Q: What does r²SCAN-D4//ωB97X-D3(BJ) give for the gas-phase dissociative ionization e⁻ + MgCp(iPr) → MgCp⁺ + iPr + 2 e⁻ (remark: not checked against measurements)?
A: The 0 K thermochemical threshold energy is 8.50 eV.